Relaxed structures from a DFT study of CHF3 adsorbed on bare In0.5Ga0.5As(110)

They can include metastable forms and reference structures, such as a clean host or a free molecule. Learned potentials proposed many of the starting structures, and made any amorphous part.

A slab (As30CF3Ga15HIn15), relaxed in r2SCAN+rVV10 with the first 24 atoms held:
65
Lattice="10.1604 0 0 -0.0606 14.3474 0 0 0 26" pbc="T T F"
As 9.29 2.441 5
As 2.495 7.223 5.001
As 5.863 12.005 5.002
As 2.868 0.101 5.187
As 6.235 4.884 5.186
As 9.6 9.665 5.185
In 0.324 0.246 5.726
In 3.692 5.027 5.726
In 7.057 9.808 5.729
Ga 7.025 2.679 5.833
Ga 0.23 7.46 5.834
Ga 3.598 12.243 5.835
As 5.894 1.146 7.337
In 0.028 3.471 7.277
As 9.26 5.927 7.338
In 3.393 8.253 7.279
As 2.467 10.711 7.339
In 6.761 13.036 7.279
Ga 3.418 1.101 7.382
Ga 6.785 5.884 7.382
Ga -0.008 10.668 7.379
As 2.648 3.445 7.492
As 6.013 8.226 7.495
As 9.381 13.01 7.493
As 5.925 4.766 9.434
As 9.294 9.552 9.437
As 2.5 14.332 9.438
In 6.848 2.309 9.483
As 9.473 2.27 9.533
Ga 3.44 4.692 9.485
In 0.052 7.094 9.484
As 2.677 7.057 9.537
Ga 6.808 9.472 9.485
As 6.046 11.838 9.535
In 3.421 11.874 9.487
Ga 0.015 14.251 9.488
As 2.538 3.523 11.479
As 5.906 8.311 11.474
As 9.269 13.083 11.482
As 6.071 1.017 11.627
Ga 0.072 3.457 11.587
As 9.436 5.8 11.63
Ga 3.442 8.244 11.592
As 2.645 10.586 11.634
Ga 6.803 13.018 11.596
In 3.445 1.065 11.694
In 6.81 5.855 11.681
In 0.019 10.625 11.698
Ga 7.136 2.592 13.13
Ga 0.336 7.386 13.129
Ga 3.705 12.166 13.143
In 0.306 0.256 13.245
In 3.661 5.052 13.244
In 7.019 9.813 13.269
As 9.475 2.603 13.783
As 2.675 7.395 13.788
As 6.047 12.171 13.788
As 6.134 4.642 13.949
As 9.503 9.43 13.968
As 2.715 14.22 13.97
F 5.895 8.356 15.226
H 7.227 6.926 15.717
C 6.545 7.633 16.192
F 5.615 7.009 16.904
F 7.186 8.499 16.972

A slab (As30CF3Ga15HIn15), relaxed in r2SCAN+rVV10 with the first 24 atoms held:
65
Lattice="10.1604 0 0 -0.0606 14.3474 0 0 0 26" pbc="T T F"
As 9.29 2.441 5
As 2.495 7.223 5.001
As 5.863 12.005 5.002
As 2.868 0.101 5.187
As 6.235 4.884 5.186
As 9.6 9.665 5.185
In 0.324 0.246 5.726
In 3.692 5.027 5.726
In 7.057 9.808 5.729
Ga 7.025 2.679 5.833
Ga 0.23 7.46 5.834
Ga 3.598 12.243 5.835
As 5.894 1.146 7.337
In 0.028 3.471 7.277
As 9.26 5.927 7.338
In 3.393 8.253 7.279
As 2.467 10.711 7.339
In 6.761 13.036 7.279
Ga 3.418 1.101 7.382
Ga 6.785 5.884 7.382
Ga -0.008 10.668 7.379
As 2.648 3.445 7.492
As 6.013 8.226 7.495
As 9.381 13.01 7.493
As 5.927 4.77 9.439
As 9.295 9.546 9.433
As 2.498 14.335 9.439
In 6.845 2.312 9.483
As 9.471 2.274 9.536
Ga 3.441 4.689 9.487
In 0.056 7.088 9.486
As 2.68 7.055 9.535
Ga 6.811 9.469 9.487
As 6.043 11.834 9.533
In 3.418 11.878 9.484
Ga 0.014 14.256 9.483
As 2.542 3.531 11.482
As 5.906 8.303 11.478
As 9.265 13.077 11.467
As 6.063 1.014 11.624
Ga 0.079 3.464 11.586
As 9.443 5.805 11.639
Ga 3.44 8.242 11.591
As 2.646 10.586 11.628
Ga 6.8 13.018 11.588
In 3.438 1.073 11.695
In 6.816 5.846 11.698
In 0.02 10.623 11.689
Ga 7.103 2.599 13.133
Ga 0.346 7.384 13.147
Ga 3.7 12.166 13.138
In 0.303 0.241 13.23
In 7.039 9.822 13.244
In 3.657 5.034 13.278
As 9.45 2.578 13.76
As 2.69 7.398 13.781
As 6.044 12.168 13.784
As 6.142 4.654 13.969
As 9.51 9.438 13.969
As 2.709 14.219 13.97
F 2.555 3.556 15.298
F 1.165 5.051 16.052
H 0.871 3.082 16.282
C 1.659 3.835 16.287
F 2.326 3.857 17.437

A slab (As30CF3Ga15HIn15), relaxed in r2SCAN+rVV10 with the first 24 atoms held:
65
Lattice="10.1604 0 0 -0.0606 14.3474 0 0 0 26" pbc="T T F"
As 9.29 2.441 5
As 2.495 7.223 5.001
As 5.863 12.005 5.002
As 2.868 0.101 5.187
As 6.235 4.884 5.186
As 9.6 9.665 5.185
In 0.324 0.246 5.726
In 3.692 5.027 5.726
In 7.057 9.808 5.729
Ga 7.025 2.679 5.833
Ga 0.23 7.46 5.834
Ga 3.598 12.243 5.835
As 5.894 1.146 7.337
In 0.028 3.471 7.277
As 9.26 5.927 7.338
In 3.393 8.253 7.279
As 2.467 10.711 7.339
In 6.761 13.036 7.279
Ga 3.418 1.101 7.382
Ga 6.785 5.884 7.382
Ga -0.008 10.668 7.379
As 2.648 3.445 7.492
As 6.013 8.226 7.495
As 9.381 13.01 7.493
As 5.926 4.764 9.436
As 9.291 9.553 9.436
As 2.5 14.336 9.44
In 6.849 2.307 9.485
As 9.474 2.273 9.533
Ga 3.442 4.688 9.486
In 0.05 7.095 9.484
As 2.675 7.053 9.534
Ga 6.808 9.474 9.484
As 6.043 11.839 9.536
In 3.417 11.878 9.485
Ga 0.014 14.255 9.487
As 2.535 3.522 11.478
As 5.896 8.298 11.469
As 9.274 13.097 11.483
As 6.074 1.025 11.637
Ga 0.069 3.458 11.592
As 9.437 5.804 11.629
Ga 3.431 8.238 11.59
As 2.634 10.581 11.626
Ga 6.812 13.032 11.583
In 3.448 1.066 11.698
In 6.811 5.844 11.691
In 0.009 10.638 11.694
Ga 7.135 2.605 13.146
Ga 0.33 7.384 13.139
Ga 3.671 12.169 13.133
In 3.668 5.042 13.243
In 7.036 9.808 13.232
In 0.288 0.252 13.282
As 9.478 2.615 13.784
As 2.674 7.388 13.785
As 6.02 12.147 13.756
As 6.139 4.658 13.969
As 9.502 9.439 13.971
As 2.714 14.225 13.969
F 9.393 13.073 15.314
H 7.568 12.776 16.097
F 8.326 0.298 16.305
C 8.485 13.329 16.301
F 9.043 12.981 17.455

A slab (As30CF3Ga15HIn15), relaxed in r2SCAN+rVV10 with the first 24 atoms held:
65
Lattice="10.1604 0 0 -0.0606 14.3474 0 0 0 26" pbc="T T F"
As 9.29 2.441 5
As 2.495 7.223 5.001
As 5.863 12.005 5.002
As 2.868 0.101 5.187
As 6.235 4.884 5.186
As 9.6 9.665 5.185
In 0.324 0.246 5.726
In 3.692 5.027 5.726
In 7.057 9.808 5.729
Ga 7.025 2.679 5.833
Ga 0.23 7.46 5.834
Ga 3.598 12.243 5.835
As 5.894 1.146 7.337
In 0.028 3.471 7.277
As 9.26 5.927 7.338
In 3.393 8.253 7.279
As 2.467 10.711 7.339
In 6.761 13.036 7.279
Ga 3.418 1.101 7.382
Ga 6.785 5.884 7.382
Ga -0.008 10.668 7.379
As 2.648 3.445 7.492
As 6.013 8.226 7.495
As 9.381 13.01 7.493
As 5.925 4.772 9.438
As 9.295 9.553 9.438
As 2.5 14.328 9.435
In 6.845 2.315 9.48
As 9.469 2.27 9.531
Ga 3.44 4.694 9.48
In 0.051 7.095 9.486
As 2.677 7.059 9.54
Ga 6.809 9.47 9.49
As 6.047 11.836 9.534
In 3.422 11.87 9.488
Ga 0.016 14.252 9.487
As 2.526 3.51 11.46
As 5.909 8.316 11.491
As 9.271 13.084 11.478
As 6.071 1.02 11.62
Ga 0.062 3.456 11.585
As 9.435 5.802 11.634
Ga 3.445 8.244 11.596
As 2.649 10.586 11.639
Ga 6.805 13.024 11.588
In 3.445 1.059 11.691
In 6.81 5.859 11.69
In 0.022 10.626 11.699
Ga 7.132 2.588 13.131
Ga 0.324 7.385 13.147
Ga 3.711 12.169 13.143
In 0.304 0.257 13.243
In 3.651 5.026 13.22
In 7.029 9.824 13.284
As 9.471 2.604 13.784
As 2.673 7.371 13.784
As 6.055 12.186 13.779
As 6.122 4.637 13.949
As 9.514 9.441 13.973
As 2.714 14.222 13.969
F 5.706 8.851 15.406
H 5.364 6.889 15.714
C 5.85 7.74 16.193
F 7.156 7.531 16.347
F 5.312 8.021 17.373
